* cubic ZnS, Au substituting for Zn, net spin 1 μB at charge 0 and 0 μB at charge -1: HSE (remark: such values missed their lab check) emission width at 0 K (electron capture at charge 0) 0.18 eV, emission width at 0 K (hole capture at charge -1) 0.17 eV
* amorphous 3:1:1 indium-gallium-zinc oxide, O atom (neighbours Ga at 1.88 Å (which has 3 O), In at 2.07 Å (5 O), In at 2.10 Å (6 O); 2.94 Å from the defect) at an O vacancy (charge 0; the missing O was bonded to 2 In, 1 Ga and 1 Zn; nearest metals Ga at 1.4 Å, In at 2.0 Å, In at 2.2 Å, Zn at 2.6 Å and Ga at 3.2 Å): r2SCAN ΔSCF (remark: not checked against measurements; a learned potential made the glass; it may ionize in a larger cell) core-level O 1s binding-energy shift (relative to its element's mean in the defect-free film) -0.37 eV
* B4 ZnO, Co substituting for Zn, neutral, 3 unpaired electrons, averaged over directions: PBEsol (partly with r2SCAN force constants) + T-matrix and Boltzmann transport (remark: the same calculation in r2SCAN missed its lab check; leaves out scattering by the defect's spin or reorientation; the change in the bonds probably reaches beyond the atoms calculated; sensitive to a small gap between the defect's levels) lattice thermal conductivity at 300 K (1e17 defects/cm³) 46.4 W/(m K), lattice thermal conductivity at 300 K (1e18 defects/cm³) 46.4 W/(m K), lattice thermal conductivity at 300 K (1e19 defects/cm³) 46.2 W/(m K), lattice thermal conductivity at 300 K (1e20 defects/cm³) 45.0 W/(m K), lattice thermal conductivity at 300 K (1e21 defects/cm³) 36.9 W/(m K)
* interstitial Zn in amorphous Y2O3, charge +2, Fermi level at mid-gap, mean over cells' lowest sites: r2SCAN+rVV10 on r2SCAN geometries (remark: not checked against measurements; a learned potential made the glass; the glass settled further in some cells) solution energy (against bulk Zn) -0.95 eV, solution energy (against a free Zn atom) -2.63 eV
* an O vacancy with added S near the interface of orthorhombic Hf0.5Zr0.5O2(100) on amorphous SiO2, 0.7 Å into the orthorhombic Hf0.5Zr0.5O2 from interface 1: HSE (remark: one site in one model; a lower state of another sort isn't counted; not checked against measurements) passivation reaction energy (negative if exothermic) exchanging atoms with orthorhombic S8 (Fermi level at mid-gap of orthorhombic Hf0.5Zr0.5O2) 1.54 eV, passivation reaction energy (negative if exothermic) from H2S, releasing H2 (Fermi level at mid-gap of orthorhombic Hf0.5Zr0.5O2) 1.96 eV
* cubic OsAl (Pm-3m), vacancy-assisted Cd migration, on Al's site, paired with a vacancy of Al: PBEsol on r2SCAN geometries (remark: not checked against measurements; in the lowest pair an atom of Os has filled the Al vacancy and left its own site empty) solute-vacancy binding energy (positive if they attract) 0.72 eV
* Ge (Fd-3m), ordered alloy formed by replacing 1 out of every 16 Ge atoms with O, neutral Ge15O cell of symmetry Imm2, in shear on (111) along [11-2], other stresses relaxed: HSE06 on r2SCAN geometries (remark: the cell distorts with no load, and only one orientation of that was followed; on a coarse k-mesh that may miss the band edges) band gap (from the highest filled to the lowest empty level, so zero if the guest adds carriers, at r2SCAN's highest stress) 0.00 eV
* interstitial Au in amorphous NbN, relaxed from the largest voids, mean over sites: RPBE on r2SCAN geometries (remark: not checked against measurements; a learned potential made the glass; the glass settled further at some sites) solution energy (against bulk Au) 1.61 eV
* Ni at the Σ11 (332) symmetric tilt boundary about [1-10] in fcc Cu, substituting for Cu, 0.83 solute atoms per nm²: r2SCAN + Landauer transport (remark: this method missed its lab check on pure metals' clean boundaries; the solute hardly binds there; the solute's site lies off the boundary plane; may not be converged) specific resistance added to the clean boundary's 0.013 fΩ m², specific resistance 0.196 fΩ m², mean electron reflection probability 18.0 %, Landauer conductance per area 0.9203 ×10¹⁵ S/m²
* amorphous oxide of In and Zn in the atomic ratio 1:2, Zn atom (bonded to 4 O; to 3 O without the defect; 3.73 Å from the defect) at an O vacancy holding two H (charge 0; as two H on metals; the missing O was bonded to 2 In and 1 Zn; nearest metals Zn at 1.8 Å, In at 1.9 Å, In at 2.4 Å, In at 3.1 Å and Zn at 3.6 Å): r²SCAN (remark: not checked against measurements; a learned potential made the glass; with the core hole its sign may differ) initial-state Zn 1s binding-energy shift (relative to its element's mean in the defect-free film) 0.64 eV, initial-state Zn 1s binding-energy shift (relative to the same atom without the defect) -0.04 eV
* baddeleyite (ZrO2), Nb–Cl defect pair (Nb(Zr)–Cl(O)), charge -1, spin 1/2, on the O site with 3 Zr at a mean 2.09 Å, about C1 symmetry, nucleus: Zr with 7 O at 2.06 to 2.30 Å, 3.4 Å from the atom with the most spin: PBEsol on HSE06 geometries net spin on the atom (in its Voronoi cell) 0.006 electrons
* α-Al2O3 (surface orientation (0001), no adsorbates), ordered monolayer of the carboxylic acid C7HF5O2 (R-COOH → RCOO* + H*, R = pentafluorophenyl, H* on a surface anion): BEEF-vdW on rev-vdW-DF2 geometries (remark: not checked against measurements; a small difference, which magnifies errors; at one density or more, a surface atom has sunk, which raises the work function, and another form may be as low) reaction energy per added molecule (on going from 2.04 to 2.56 per nm², negative if favourable) -1.3 eV
* breakdown of CH3OH* into CH3* and OH* on an Ru(0001) surface carrying a preadsorbed Cl layer of 5.9 atoms per nm², 1.02 nm² cell: harmonic transition-state theory on RPBE//rev-vdW-DF2 log10 of the forward rate constant in s⁻¹ (200 °C) -9.2, log10 of the forward rate constant in s⁻¹ (300 °C) -5.3, log10 of the forward rate constant in s⁻¹ (400 °C) -2.5, log10 of the backward rate constant in s⁻¹ (300 °C, per site at unit coverages) -5.2, log10 of the reaction probability per collision from the gas (300 °C, if the layer doesn't block it) -21.3
* the gas-phase ligand exchange AlF3 + Al(N(CH3)2)3 → Al(N(CH3)2)F2 + Al(N(CH3)2)2F: ωB97M-V//ωB97X-D3(BJ) (remark: not checked against measurements) reaction enthalpy at 298 K -25.2 kJ/mol, Gibbs energy of reaction at 100 °C and 1 bar -35.6 kJ/mol, Gibbs energy of reaction at 200 °C and 1 bar -38.3 kJ/mol, Gibbs energy of reaction at 300 °C and 1 bar -41.1 kJ/mol, Gibbs energy of reaction at 400 °C and 1 bar -43.8 kJ/mol
* amorphous oxide of Ga and Zn in the atomic ratio 5:1, O atom (bonded to 3 Ga; 3.19 Å from the defect) at interstitial H (charge -1; as a hydroxyl; nearest metals Ga at 2.4 Å, Ga at 2.5 Å, Ga at 2.9 Å, Ga at 3.0 Å and Ga at 3.2 Å): LAK on r2SCAN geometries (remark: such values missed their lab check; a learned potential made the glass; metals trap two of the electrons; includes a lasting rearrangement of the glass; the sign means little, as η is near 1) quadrupole coupling C_Q of ¹⁷O 4.15 MHz
* orthorhombic Mo2C (Pbcn), vacancy-assisted Bi migration, on Mo's site, paired with a vacancy of Mo, axes a < c < b: r²SCAN Bader charge of Bi (at the transition state) 0.50 e, magnetic moment of Bi (at the transition state) 0 μB, relaxation volume (at the transition state) 6.7 Å³, shortest Bi-C distance (at the transition state) 2.36 Å, shortest Bi-Mo distance (at the transition state) 2.95 Å